Calculated properties

The (001) surface of HfCrP (Pnma) (7.5 Å film) was studied in r2SCAN (remark: doubtful), where its mean density of states in a window of roughly ±0.2 eV centred on E_F equals 0.536 states/eV per atom, its spin polarisation near the Fermi level equals 24.03 % and its max. atomic spin moment m_s equals 2.406 μB. Within rVV10, a (101) slab of NbIr4Al5 (P4/mmm) (8.7 Å film) is found to have a mean density of states in a window of roughly ±0.2 eV centred on E_F of 0.431 states/eV per atom. A (11-20) slab of ordered Hf0.5Zr0.25Ti0.25N (R-3m) (7.9 Å film) was studied in HSE06, where its mean density of states in a window of roughly ±0.2 eV centred on E_F equals 0.397 states/eV per atom. Within r2SCAN, a (311) slab of L12 ScRh3 (3.5 Å film) is found to have a mean density of states in a window of roughly ±0.2 eV centred on E_F of 1.610 states/eV per atom. A (110) slab of Sc3AuAl2 (P4/mmm) (12.0 Å film) was studied in PBEsol, where its mean density of states in a window of roughly ±0.2 eV centred on E_F equals 0.871 states/eV per atom. A (110) slab of Ir2ZnAl (Fm-3m) (8.5 Å film) was studied in r2SCAN, where its mean density of states in a window of roughly ±0.2 eV centred on E_F equals 0.469 states/eV per atom. Within HSE06, a (100) slab of Ir4Pt5 (I4/mmm) (16.5 Å film) is found to have a mean density of states in a window of roughly ±0.2 eV centred on E_F of 0.984 states/eV per atom. Pt4NiAg (P4/mmm) was studied in HISS, where its mean density of states in a window of roughly ±0.2 eV centred on E_F equals 0.366 states/eV per atom, its spin polarisation near the Fermi level equals -16.26 % and its max. atomic spin moment m_s equals 1.393 μB. ZrCoNiZn (F-43m) was studied in LDA, where its mean density of states in a window of roughly ±0.2 eV centred on E_F equals 0.842 states/eV per atom and its ⟨v_F⟩ equals 3.158 10⁵ m/s. Within HSE06, Zr3Ni (Cmcm) is found to have a mean density of states in a window of roughly ±0.2 eV centred on E_F of 0.825 states/eV per atom. Within vdW-DF3-opt2, a (100) slab of LaIr2GeSi (I4mm) (4.1 Å film) is found to have a mean density of states in a window of roughly ±0.2 eV centred on E_F of 0.535 states/eV per atom. Within N12, Pt3Cu (R-3m) is found to have a mean density of states in a window of roughly ±0.2 eV centred on E_F of 1.213 states/eV per atom and a ⟨v_F⟩ of 3.905 10⁵ m/s. Within PBEsol, the (110) surface of Y3ScIn4 (P4/mmm) (5.1 Å film) is found to have a mean density of states in a window of roughly ±0.2 eV centred on E_F of 1.076 states/eV per atom. A (110) slab of Nb2MoCo (Fm-3m) (4.4 Å film) was studied in optPBE-vdW, where its mean density of states in a window of roughly ±0.2 eV centred on E_F equals 1.631 states/eV per atom, its spin polarisation near the Fermi level equals 4.15 % and its max. atomic spin moment m_s equals 0.108 μB. Within MGGAC, the (10-10) surface of NiZn2Al6 (P-62m) (6.0 Å film) is found to have a mean density of states in a window of roughly ±0.2 eV centred on E_F of 0.321 states/eV per atom. A (100) thin film of AgIn (about 13 Å thick (on the ordered crystal's own axes), with Bi for the outermost In) was studied in HSE12s, where its mean density of states in a window of roughly ±0.2 eV centred on E_F equals 0.283 states/eV per atom. A (11-20) slab of Ba2NiZn (R3m) (8.7 Å film) was studied in PBEsol, where its mean density of states in a window of roughly ±0.2 eV centred on E_F equals 0.809 states/eV per atom. Within GAM, the (001) surface of Sc5Rh6Ga (Immm) (6.7 Å film) is found to have a mean density of states in a window of roughly ±0.2 eV centred on E_F of 0.646 states/eV per atom. A (101) slab of VW4Si3 (I4/mcm) (4.3 Å film) was studied in PBEsol, where its mean density of states in a window of roughly ±0.2 eV centred on E_F equals 0.525 states/eV per atom. Within vdW-DF-cx, a (110) slab of TaCo4Al5 (P4/mmm) (4.0 Å film) is found to have a mean density of states in a window of roughly ±0.2 eV centred on E_F of 1.088 states/eV per atom. ordered Hf0.5Ti1.5CAs (P3m1) was studied in TM, where its mean density of states in a window of roughly ±0.2 eV centred on E_F equals 0.652 states/eV per atom. Within HSE06, the (010) surface of MgPd3P (P21/m) (7.8 Å film) is found to have a mean density of states in a window of roughly ±0.2 eV centred on E_F of 0.356 states/eV per atom. Within r2SCAN+D3(BJ), the (11-20) surface of Cu3Al4 (R-3m) (4.2 Å film) (remark: doubtful) is found to have a mean density of states in a window of roughly ±0.2 eV centred on E_F of 0.550 states/eV per atom. FeCoNi4 (Pmm2) was studied in r2SCAN+rVV10, where its mean density of states in a window of roughly ±0.2 eV centred on E_F equals 0.822 states/eV per atom, its spin polarisation near the Fermi level equals -64.29 % and its max. atomic spin moment m_s equals 3.023 μB. A (100) slab of Ir3RhIn4 (I4/mmm) (11.4 Å film) was studied in r2SCAN, where its mean density of states in a window of roughly ±0.2 eV centred on E_F equals 0.414 states/eV per atom. A (110) slab of Ta4Nb2C5 (C2/m) (4.5 Å film) was studied in r2SCAN+SOC, where its mean density of states in a window of roughly ±0.2 eV centred on E_F equals 0.659 states/eV per atom. Within r2SCAN+D3(BJ), a nanosheet of PtTa2S4Se2 (C2/m) (1 layer) is found to have a mean density of states in a window of roughly ±0.2 eV centred on E_F of 0.153 states/eV per atom. A (11-20) slab of Y2GaTe (R-3m) (10.1 Å film) was studied in PBEsol, where its mean density of states in a window of roughly ±0.2 eV centred on E_F equals 0.618 states/eV per atom. Within HSE12s, the (001) surface of Hf2VC3 (I4/mmm) (13.3 Å film) is found to have a mean density of states in a window of roughly ±0.2 eV centred on E_F of 0.207 states/eV per atom. Within r2SCAN, a (110) thin film of Sc4RhGa3 (about 9 Å thick) is found to have a mean density of states in a window of roughly ±0.2 eV centred on E_F of 0.677 states/eV per atom. A nanosheet of TiSnSe4 (C2/m) (4 layers) was studied in rVV10, where its mean density of states in a window of roughly ±0.2 eV centred on E_F equals 0.336 states/eV per atom. The (001) surface of BaAgSn (P213) (14.5 Å film) was studied in HISS, where its mean density of states in a window of roughly ±0.2 eV centred on E_F equals 0.416 states/eV per atom.